Simulation summary

BeGeN2 [Pna2_1] was studied in DFT-r2SCAN, where its net magnetic moment μ equals 0.00 Bohr magnetons per atom. Within DFT-r2SCAN, Ca2SnPF3 [P-3m1] is found to have a net magnetic moment μ of 0.00 Bohr magnetons per atom. AgNiPS4 [P1] was studied in r2SCAN+rVV10, where its net magnetic moment μ equals 0.00 Bohr magnetons per atom. Er2Fe14Co3 [R-3m] was studied in DFT-r2SCAN (remark: 4f moments left out), where its net magnetic moment μ equals 2.18 Bohr magnetons per atom.